{"formula": "β-gallium sesquioxide", "case": "Be substituting for Ga adjacent to Ge substituting for Ga, Ga site (4 × O, 1.84–1.87 Å), q = 0", "xc": "DFT-r2SCAN", "remark": "such values missed their lab check", "O 1s E_B(defective) − E_B(pristine) in the initial-state picture for an atom 0.9 Å from the defect centre [eV]": 0.20, "O 1s E_B(defective) − E_B(pristine) in the initial-state picture for an atom 2.2 Å from the defect centre [eV]": -0.71, "O 1s E_B(defective) − E_B(pristine) in the initial-state picture for an atom 2.3 Å from the defect centre [eV]": -0.66, "initial-state O 1s core-level binding-energy shift relative to the perfect crystal (single atom 2.4 Å from the defect center, lower value of the 2 inequivalent sites at that distance) [eV]": 0.45, "initial-state chemical shift of the oxygen 1s binding energy, referenced to the perfect lattice, for the atom with the higher value of 2 distinct kinds lying 2.4 Å from the centre of the defect [eV]": 0.68, "O 1s E_B(defective) − E_B(pristine) in the initial-state picture for an atom 3.0 Å from the defect centre [eV]": -0.66}
{"formula": "cyclo-CH2CH2CH2CH2CH adsorbed on Pt(111)", "xc": "RPBE//rev-vdW-DF2", "remark": "the same calculation in rev-vdW-DF2 missed its lab check", "formation energy ΔE_f with respect to gaseous CH4 and H2 [eV]": 4.93}
{"formula": "amorphous In-Ga oxide (In:Ga = 1:1)", "case": "O atom (bonded to 2 In and 1 Ga; to 4 In without the defect; 3.33 Å from the defect) at interstitial H (charge -1; as a hydroxyl; nearest metals Ga at 2.4 Å, In at 2.5 Å, In at 2.6 Å, Ga at 2.6 Å and Ga at 2.8 Å)", "xc": "DFT-r2SCAN", "remark": "not checked against measurements; a learned potential made the glass; it may ionize in a larger cell; metals trap two of the electrons, and in HSE06 such forms are almost never as stable as charge +1; includes a lasting rearrangement of the glass; without the cell's charged background, about 0.2 eV higher per unit of positive charge; with the core hole its sign may differ", "O 1s binding energy shift in the initial-state approximation, relative to the O mean in the pristine film [eV]": -0.37, "initial-state O 1s core-level binding energy shift relative to the same atom in the defect-free structure [eV]": -0.54}
{"formula": "Al2O3/Al0.25Ga0.75N(0001)", "case": "Ga atom (bonded to 3 N at 1.95 to 1.97 Å; 1.9 Å from the defect's centre; 3.5 Å into the Al0.25Ga0.75N from the interface at the Ga face (0001) of Al0.25Ga0.75N) at an N vacancy (charge +1; 4.0 Å into the Al0.25Ga0.75N from the interface at the Ga face (0001) of Al0.25Ga0.75N) in a stack", "xc": "HSE06 ΔSCF", "remark": "atoms' shifts narrowly missed their lab check; one small model of the interface; the glass has partly ordered", "Ga 2p CLS vs. the same atom with the defect absent [eV]": 0.45}